Calculated properties

r2SCAN gives AgCu3Ba2O4 (C2/m) a lowest zone-centre optic mode frequency (negative when imaginary) of 26.91 cm⁻¹, an orientationally averaged electronic relative permittivity εr,∞ of 5.498 and an orientationally averaged refractive index in the long-wavelength limit of 2.345.
PBEsol gives Ag2SiS3 (Cc) (under uniaxial strain of -3% in the [010] direction) an energy relative to the unstrained structure of 3.726 meV/atom and a uniaxial stress σ (positive in tension) of -1.859 GPa.
r2SCAN gives RhNaS2 (P-3m1) (under uniaxial strain of +1% in the [11-20] direction) (remark: without LO-TO splitting) a top zone-centre optical mode of 325 cm⁻¹.
HISS predicts that Cu2LuMg (Fm-3m) has a second-order elastic constant C44 of 24.55 GPa, a Voigt-Reuss-Hill Poisson ratio ν_VRH of 0.350, a polycrystalline P-wave velocity of 3.689 km/s, a polycrystalline shear wave velocity of 1.772 km/s and an elastic Debye temperature θD of 226.5 K.
r2SCAN predicts that LaAgO2 (P63/mmc) has a lowest zone-centre optic mode frequency (negative when imaginary) of 24.35 cm⁻¹, an orientationally averaged electronic relative permittivity εr,∞ of 4.474, an orientationally averaged refractive index in the long-wavelength limit of 2.115 and a birefringence n∥ − n⊥ relative to the optic axis of -0.057.
B3PW91 gives RbLiZnO2 (I-4m2) a computed band gap Eg of 4.2 eV.
HSE06 gives Ru2NiPt (P4/mmm) a computed band gap Eg of 0.0 eV.
PBEsol gives AlInSe2 (Cm) (remark: doubtful: it relaxed to a cell whose proportions differ from the given one's by over 8%) a second-order elastic constant C44 of 27.71 GPa, a Voigt-Reuss-Hill Poisson ratio ν_VRH of 0.260, a polycrystalline P-wave velocity of 4.053 km/s, a polycrystalline shear wave velocity of 2.308 km/s and an elastic Debye temperature θD of 270.4 K.